First-principles data

Re2C in P63/mmc by r2SCAN+rVV10 -> volume 11.6 A^3/atom
trigonal Te₃Se in P3m1 by r2SCAN+rVV10 (remark: without spin-orbit coupling) -> calculated VBM–CBM gap 0.33 eV